First-principles data

derived from HSE06, and from the study of self-trapping (r2SCAN, with the carrier's self-interaction removed), with any spin-orbit correction predicts that monoclinic HZO (P2₁, no. 4) has a computed energy gap, corrected for any spin-orbit coupling, minus the depth of the self-trapped hole (STH) state measured from the VBM of 4.07 eV.